Task: estimate the HSE06 ΔSCF on r2SCAN+rVV10 geometries result for a C atom (in C6H17HfN2S; bonded to 3 H and N; one of 2 alike) of the adsorbed product of the step O-Hf(NEtMe)3* + H2S → O-Hf(NEtMe)2(SH)* + HNEtMe (earlier: Hf(NEtMe)4 binds at O-H and loses NEtMe as HNEtMe) on α-cristobalite SiO2(101) with 4.9 single silanols per nm² (coverage 0.61 per nm²) (remark: not checked against measurements; the product may have lower forms).
Answer: carbon 1s core-electron binding-energy shift relative to C bonded to 3 H and N in gaseous Hf(NEtMe)4, averaged over 4 such atoms -0.20 eV